{"formula": "TaNi3", "sg": "Pm-3n", "case": "Nb substituting for Ta, 1 in 8", "xc": "DFT (PBEsol)", "substitution energy E_sub [eV]": 0.21}
{"formula": "VMo₇", "sg": "P4/mmm, No. 123", "case": "Cr_V defect, 1 in every 4 substituted", "xc": "DFT-LDA", "remark": "doubtful: it includes the strain energy of another functional's geometry", "substitution energy E_sub [eV]": 0.81}
{"formula": "Y₄AlS₃", "sg": "Cmmm, No. 65", "case": "In_Al defect, 1 in every 4 substituted", "xc": "r²SCAN+SOC", "remark": "doubtful: it includes the strain energy of another functional's geometry", "substitution energy E_sub [eV]": -0.19}
{"formula": "Ge₄Si₅C₃", "sg": "P3m1, No. 156", "case": "Sb_Ge defect (site 1 of 4), 1 in every 12 substituted", "xc": "r²SCAN+SOC", "remark": "doubtful: it includes the strain energy of another functional's geometry", "substitution energy E_sub [eV]": 0.76}
{"formula": "Hg₂Zn₄S₃Se₃", "sg": "P1, No. 1", "case": "Mg_Zn defect (site 2 of 4), 1 in every 8 substituted", "xc": "optB88-vdW", "remark": "doubtful: it includes the strain energy of another functional's geometry", "substitution energy E_sub [eV]": -1.17}
{"formula": "Ru₂Al₃", "sg": "I4/mmm, No. 139", "case": "Ag_Ru defect, 1 in every 10 substituted", "xc": "r²SCAN+rVV10", "substitution energy E_sub [eV]": 1.73}
{"formula": "Mg6SiO8", "sg": "Fm-3m", "case": "Au substituting for Mg, 1 in 12", "xc": "PBEsol+D3", "remark": "doubtful: it includes the strain energy of another functional's geometry", "substitution energy E_sub [eV]": 7.79}
{"formula": "CuCoSnS₄", "sg": "Imma, No. 74", "case": "Fe_Co defect, 1 in every 4 substituted", "xc": "r2SCAN meta-GGA", "substitution energy E_sub [eV]": 0.33}
{"formula": "K₂AuP", "sg": "Cmcm, No. 63", "case": "Se_P defect, 1 in every 8 substituted", "xc": "r2SCAN meta-GGA", "remark": "doubtful", "substitution energy E_sub [eV]": -0.20}
{"formula": "SiGe", "sg": "P4122", "case": "P substituting for Si, 1 in 32", "xc": "HSE06 hybrid DFT", "remark": "doubtful", "substitution energy E_sub [eV]": 0.51}
{"formula": "chalcopyrite AgGaSe₂", "case": "Hg_Ag defect, 1 in every 10 substituted", "xc": "r2SCAN meta-GGA", "remark": "doubtful", "substitution energy E_sub [eV]": 1.04}
{"formula": "VPt₂Se₄Te₂", "sg": "C2/m, No. 12", "case": "I_Te defect, 1 in every 6 substituted", "xc": "vdW-DF2", "remark": "doubtful: it includes the strain energy of another functional's geometry", "substitution energy E_sub [eV]": -0.37}
{"formula": "Sc₂AgSi₂", "sg": "P4/mbm, No. 127", "case": "Zr_Sc defect, 1 in every 12 substituted", "xc": "DFT-LDA", "remark": "doubtful: it includes the strain energy of another functional's geometry", "substitution energy E_sub [eV]": -0.05}
{"formula": "Ti₂Sn₃Se₁₀", "sg": "P1̄, No. 2", "case": "Bi_Se defect (site 2 of 5), 1 in every 20 substituted", "xc": "DFT-LDA", "remark": "doubtful: it includes the strain energy of another functional's geometry", "substitution energy E_sub [eV]": 0.79}
{"formula": "B6P5Sb", "sg": "Cm", "case": "S substituting for P (site 4 of 5), 1 in 10", "xc": "r2SCAN meta-GGA", "substitution energy E_sub [eV]": 1.80}
{"formula": "A15 Mo₃Pt", "case": "Nb_Mo defect, 1 in every 24 substituted", "xc": "PET-OMat-S (machine-learned potential)", "substitution energy E_sub [eV]": -0.34}